Computed values

Formula & Space group & Theory & Volume [Å³/atom] \\
\hline
Hf$_{3}$Al$_{4}$B$_{2}$ & #155 & DFT (LDA) & 15 \\